baddeleyite-type HfO2, defect pair of a sulfur dopant on an oxygen site and interstitial hydrogen (S_O–H_i), on O bonded to 3 Hf at 2.08 Å on average, magnetization 0 μB per cell at charge +1 and 1 μB per cell at charge 0 by HSE06 (remark: one charge is never the lowest (negative U); the host also self-traps holes; such energies were too low in their lab check) => vertical emission energy for radiative capture of a hole by the defect in charge state 0 4.40 eV
ordered Hf0.5Zr0.5O2 (No. 7), defect pair of an yttrium dopant on a zirconium site and a vacant oxygen site (Y_Zr–Va_O), at an O site coordinated by 1 Hf and 2 Zr (mean distance 2.11 Å), magnetic moment 0 μB in charge state +1 and 1 μB in charge state 0 by HISS (remark: such values missed their lab check) => vertical emission energy for recombination of a conduction band electron with the defect in charge state +1 0.70 eV, vertical photoionization energy for electron emission from charge state 0 3.23 eV
β-Si3N4 (No. 176), defect pair of a boron dopant on a silicon site and a carbon dopant on a nitrogen site (B_Si–C_N), 3-coordinate N site, mean N–Si bond length 1.74 Å, spin-only moments 1 μB (charge -1) and 0 μB (charge -2), charge -1 in a higher-lying local minimum by r²SCAN (remark: the pair isn't bound at some charges; such energies were too low in their lab check) => vertical emission energy for recombination of a conduction band electron with the defect in charge state -1 1.72 eV, vertical photoionization energy for electron emission from charge state -2 3.23 eV, vertical emission energy for radiative capture of a hole by the defect in charge state -2 1.75 eV, vertical photoionization energy for hole emission from charge state -1 3.27 eV